Calculated properties

| formula | symmetry | case | method | remark | result |
|---|---|---|---|---|---|
| hexagonal La₂O₃ | P-3m1 | Mn incorporated on the La sublattice, spin state with total moment 3 μB for defect charge +1 and 4 μB for defect charge 0, metastable form of the defect at charge +1 | HISS | one charge is never the lowest (negative U); may be a broken-symmetry spin state | mass-weighted structural difference ΔQ = (Σ m_i ΔR_i²)^½ between charge states +1 and 0 3.69 amu^½ Å; largest atomic displacement between the +1 and 0 charge states 0.20 Å |
| 4H-SiC | P63mc | P on Si's site next to interstitial H, on the hexagonal site of Si, net spin 1 μB at charge +1 and 0 μB at charge 0, in a metastable form at charge 0 | DFT-HSE06 | one charge is never the lowest (negative U) | mass-weighted structural difference ΔQ = (Σ m_i ΔR_i²)^½ between charge states +1 and 0 1.16 amu^½ Å; largest atomic displacement between the +1 and 0 charge states 0.18 Å |
| diamond cubic Si | Fd-3m | Al–vacancy pair (Al_Si–Vac_Si), total magnetization (μB): 0 for q = +1, 1 for q = 0 | HISS | - | mass-weighted structural difference ΔQ = (Σ m_i ΔR_i²)^½ between charge states +1 and 0 1.22 amu^½ Å; largest atomic displacement between the +1 and 0 charge states 0.10 Å |
| α-GaN | - | Ge–H defect pair (Ge_Ga–Hᵢ), spin state with total moment 0 μB for defect charge +2 and 1 μB for defect charge +1, metastable form of the defect at charge +2 | HISS | one charge is never the lowest (negative U); the pair isn't bound at some charges | mass-weighted structural difference ΔQ = (Σ m_i ΔR_i²)^½ between charge states +2 and +1 5.43 amu^½ Å; largest atomic displacement between the +2 and +1 charge states 0.54 Å |
| monoclinic HfO2 | P21/c | Tc on Hf's site, net spin 1 μB at charge +2 and 2 μB at charge +1 | DFT-HSE06 | - | mass-weighted structural difference ΔQ = (Σ m_i ΔR_i²)^½ between charge states +2 and +1 2.26 amu^½ Å; largest atomic displacement between the +2 and +1 charge states 0.11 Å |
| alpha-quartz SiO2 | P3221 | Al on Si's site, net spin 2 μB at charge +1 and 1 μB at charge 0 | HISS | - | mass-weighted structural difference ΔQ = (Σ m_i ΔR_i²)^½ between charge states +1 and 0 2.22 amu^½ Å; largest atomic displacement between the +1 and 0 charge states 0.19 Å |
| sapphire (Al₂O₃) | - | interstitial O, total magnetization (μB): 1 for q = +1, 0 for q = 0 | DD-r2SCAN | - | mass-weighted structural difference ΔQ = (Σ m_i ΔR_i²)^½ between charge states +1 and 0 3.95 amu^½ Å; largest atomic displacement between the +1 and 0 charge states 0.54 Å |
| diamond-cubic Ge | Fd-3m | Sb–vacancy pair (Sb_Ge–Vac_Ge), total magnetization (μB): 1 for q = 0, 2 for q = -1 | HISS | the spin is unsure | mass-weighted structural difference ΔQ = (Σ m_i ΔR_i²)^½ between charge states 0 and -1 4.41 amu^½ Å; largest atomic displacement between the 0 and -1 charge states 0.23 Å |